Computed values

formula  system  method  remark  Arrhenius activation energy for desorption of the gaseous product at 250 °C [eV]  log10 k_des (k_des in s⁻¹) for the gaseous product at 250 °C
chlorinated m-HfO2(-111) (2.3 terminal Cl/nm², 6.9 bridging Cl/nm²)  reaction Cl* + Hf(NMe2)4 → NMe2* + HfCl(NMe2)3 (Hf(NMe2)4 = tetrakis(dimethylamido)hafnium), 1.31 nm² cell, gas at 10 Pa  transition-state theory on HSE06-D3(BJ)//r²SCAN+rVV10  not checked against measurements; includes the strain of a crowded layer  0.70  11.1
amorphous SiO2 surface with an OH density of 4.1 nm⁻²  reaction [C2H3O2]* + CoCp(CO)2 → [C2H3O2]Co(C5H5)(CO)* + CO (CoCp(CO)2 = dicarbonyl(cyclopentadienyl)cobalt) at a full inhibitor layer of acetic acid (bound by AcOH + OH* → C2H3O2* + H2O; 3.4 per nm²), 1.45 nm² cell, gas at 10 Pa  transition-state theory on HSE06-D3(BJ)//r²SCAN+rVV10  not checked against measurements; one patch of a glass that a learned potential made; the slab has a lower form; with estimated vibrations  0.20  12.9